formula  space group  system  theory  result
Mg3NF3  #221  -  r2SCAN meta-GGA  shear modulus 92 GPa; elastic modulus (E) 220 GPa
Sr2ScGaO5  #46  -  r2SCAN meta-GGA  E_form -3.08 eV atom⁻¹
Hf7SiO16  #1  -  r2SCAN meta-GGA  crystal density 9.46 g/cm3; decomposition energy ΔE_d (compound minus competing phases) 96 meV/atom; crystal binding energy relative to isolated atoms 7.56 eV atom⁻¹
tetragonal beta-Bi2O3  -  (110) facet  r²SCAN+rVV10  E_surf 0.57 J m-2